SrMn2Sb2 (space group P-3m1)
functional: PBEsol
remark: not the ground state
volume: 25 Å³ per atom

Sb3Al2P3As2 (space group Imm2)
functional: LDA
min. optical phonon freq. at Γ (imag. as negative): -45.81 1/cm

NaGaGeO4 (space group I-4)
functional: r2SCAN+rVV10
formation energy from the elements: -2.0 eV per atom

Ga3Al4P6As (space group No. 160)
functional: PET-MAD-S 1.6 (machine-learned potential)
formation energy from the elements: -0.6 eV per atom